Computed values

crystal, system, functional, remark, "integrated IR absorption intensity per cell, polarised along the surface normal [km/mol]"
Si(110) covered with hydrogen except at the reacting site, "band of the Si-H stretch of SiH bonded to Ge and two Si (one mode per cell) at the reacting site after the step SiH2Cl* → SiH* + HCl(g) (at two bonded surface atoms (Ge-SiH2Cl and Ge-H)), lateral cell size 1.3 nm²", DFT (PBEsol), not checked against measurements; the product may have lower forms, 6.0
α-cristobalite SiO2(101) with a single-silanol density of 4.9 nm⁻², "band of the C-C stretch of CH bonded to two C and Hf (the higher in wavenumber of 2 such; 2 modes per cell) at the reacting site before the step O-Hf(C5H5)(NMe2)2* → O-HfH(C5H5)(NMe2)* + MeN=CH2 (earlier: HfCp(NMe2)3 binds at O-H and loses NMe2 as HNMe2), lateral cell size 1.6 nm²", r2SCAN+rVV10, not checked against measurements, 0.1